- Co4PtAl3 (P4mm): PBEsol density of states within about 0.2 eV of the Fermi energy 0.609 states/eV per atom, degree of spin polarisation around E_F -32.33 %, maximum local spin moment 1.756 μ_B
- Y3PSb2 (P-3m1), (0001)-plane biaxial strain: +0.75%: r²SCAN density of states within about 0.2 eV of the Fermi energy 0.125 states/eV per atom, strain energy E_s 1.212 meV per atom, mean biaxial stress (tension positive) 0.891 GPa
- Sc-Pt-Ga compound Sc2PtGa (P4/mmm): r²SCAN (remark: doubtful: differences from other cells or methods may come from unequal k-meshes, smearings or other settings) bulk elastic modulus 110 GPa
- WCu2Al (P4/mmm): PET-OMat-S (machine-learned potential) (remark: without LO-TO splitting) maximum zone-center phonon frequency (no LO-TO splitting) 292 1/cm